Compound; Symmetry; Case; Functional; Remark; Result; measured
(100)-oriented NbYAsO surface; P4/nmm; t_film = 7.9 Å; HISS; doubtful; calculated min. direct gap 0.502 eV; -
Bi2O2ClBr; P4mm; -; HSE06@PBE; -; calculated min. direct gap 3.662 eV; -
(10-10)-oriented SnSc2MgO6 surface; P-3m1; t_film = 11.6 Å; hybrid DFT (HSE06); -; calculated min. direct gap 2.856 eV; -
(110)-oriented HfBaSe3 surface; Cmcm; t_film = 10.0 Å; DFT-PBEsol; -; calculated min. direct gap 1.275 eV; -
(100)-oriented ScSr2O3F surface; P4/nmm; t_film = 4.0 Å; SOGGA; -; calculated min. direct gap 3.358 eV; -
AlInS2Se; Cmc2_1; freestanding sheet, 1-layer; SCAN+rVV10; -; calculated min. direct gap 2.665 eV; -
thenardite-type Cd2SiO4; -; -; hybrid DFT (HSE06); -; calculated min. direct gap 3.323 eV; -
alpha-cristobalite GeO2; P41212; (001) surface, 9.0 Å film; hybrid DFT (HSE06); -; calculated min. direct gap 3.958 eV; bulk GeO2 (rutile, P42/mnm): band gap 4.68 eV
GaMoO4F; P4/nmm; (001) surface, 8.0 Å film; DFT (LDA); -; calculated min. direct gap 2.964 eV; -
ZnMgSe2; Pmc2_1; -; HSEsol; -; "calculated min. direct gap 2.783 eV; directionally averaged hole effective mass (harmonic mean) 0.427 mₑ"; -
(10-11)-oriented ThNa2P2 surface; P-3m1; t_film = 10.1 Å; hybrid DFT (HSE06); -; calculated min. direct gap 1.861 eV; -
MgHg2Te3; Imm2; -; PBEsol+D3(BJ); doubtful: the gap is so narrow that the bands may be crossed or inverted; calculated min. direct gap 0.126 eV; -